Calculated properties

SSe$_{2}$Zr$_{2}$ (space group No. 15) | r²SCAN | ε$_{2}$^inter(0.5 eV) 21 | ε$_{2}$^inter(0.75 eV) 24 | ε$_{2}$^inter(1 eV) 24 | ε$_{2}$^inter(1.25 eV) 9.9 | ε$_{2}$^inter(1.5 eV) 5.1 | ε$_{2}$^inter(2 eV) 6.1
VFeRu (space group P-3m1) | r²SCAN | ε$_{2}$^inter(0.5 eV) 127 | ε$_{2}$^inter(0.75 eV) 48 | ε$_{2}$^inter(1 eV) 37 | ε$_{2}$^inter(1.25 eV) 40 | ε$_{2}$^inter(1.5 eV) 36 | ε$_{2}$^inter(2 eV) 32
AlGe$_{2}$Ni$_{7}$ (space group No. 139) | r²SCAN | ε$_{2}$^inter(0.5 eV) 114 | ε$_{2}$^inter(0.75 eV) 51 | ε$_{2}$^inter(1 eV) 58 | ε$_{2}$^inter(1.25 eV) 45 | ε$_{2}$^inter(1.5 eV) 28 | ε$_{2}$^inter(2 eV) 16
AuGe$_{2}$LaZn (space group No. 119) | r²SCAN | ε$_{2}$^inter(0.5 eV) 32 | ε$_{2}$^inter(0.75 eV) 31 | ε$_{2}$^inter(1 eV) 36 | ε$_{2}$^inter(1.25 eV) 31 | ε$_{2}$^inter(1.5 eV) 26 | ε$_{2}$^inter(2 eV) 20
BaIn$_{4}$ (space group No. 139) | r²SCAN | ε$_{2}$^inter(3 eV) 13 | ε$_{2}$^inter(5 eV) 4.0
Ni$_{3}$Sn$_{4}$Th$_{3}$ (space group No. 220) | r²SCAN | ε$_{2}$^inter(0.5 eV) 87 | ε$_{2}$^inter(0.75 eV) 49 | ε$_{2}$^inter(1 eV) 26 | ε$_{2}$^inter(1.25 eV) 18 | ε$_{2}$^inter(1.5 eV) 15 | ε$_{2}$^inter(2 eV) 19
Ge$_{4}$Ni (space group No. 139) | r²SCAN | ε$_{2}$^inter(3 eV) 19 | ε$_{2}$^inter(5 eV) 7.5
TiMoCrMn (space group F-43m) | r²SCAN | ε$_{2}$^inter(0.5 eV) 82 | ε$_{2}$^inter(0.75 eV) 32 | ε$_{2}$^inter(1 eV) 28 | ε$_{2}$^inter(1.25 eV) 27 | ε$_{2}$^inter(1.5 eV) 28 | ε$_{2}$^inter(2 eV) 37
CuPd$_{3}$Sn$_{4}$Sr$_{2}$ (space group No. 115) | r²SCAN | ε$_{2}$^inter(0.5 eV) 72 | ε$_{2}$^inter(0.75 eV) 39 | ε$_{2}$^inter(1 eV) 25 | ε$_{2}$^inter(1.25 eV) 24 | ε$_{2}$^inter(1.5 eV) 20 | ε$_{2}$^inter(2 eV) 8.6
La$_{2}$NiP (space group No. 63) | r2SCAN+rVV10 | ε$_{2}$^inter(3 eV) 9.7 | ε$_{2}$^inter(5 eV) 5.9
ordered MgHf$_{0.5}$Ti$_{0.5}$Rh$_{2}$ (space group No. 123) | r²SCAN | ε$_{2}$^inter(3 eV) 15 | ε$_{2}$^inter(5 eV) 12
Ir$_{4}$NiY$_{5}$ (space group No. 123) | r²SCAN | ε$_{2}$^inter(3 eV) 10 | ε$_{2}$^inter(5 eV) 12
Ba$_{3}$CaO$_{9}$Te$_{2}$ (space group No. 164) | r²SCAN | ε$_{2}$^inter(0.5 eV) 9.2 | ε$_{2}$^inter(0.75 eV) 6.9 | ε$_{2}$^inter(1 eV) 6.9 | ε$_{2}$^inter(1.25 eV) 6.6 | ε$_{2}$^inter(1.5 eV) 4.5 | ε$_{2}$^inter(2 eV) 1.3
BBiZr$_{2}$ (space group No. 194) | r²SCAN | ε$_{2}$^inter(3 eV) 11 | ε$_{2}$^inter(5 eV) 10
Au$_{8}$Sb (space group No. 139) | r²SCAN | ε$_{2}$^inter(0.5 eV) 94 | ε$_{2}$^inter(0.75 eV) 84 | ε$_{2}$^inter(1 eV) 64 | ε$_{2}$^inter(1.25 eV) 33 | ε$_{2}$^inter(1.5 eV) 22 | ε$_{2}$^inter(2 eV) 12
CO$_{3}$Sc$_{4}$ (space group No. 221) | r²SCAN | ε$_{2}$^inter(3 eV) 4.2 | ε$_{2}$^inter(5 eV) 4.6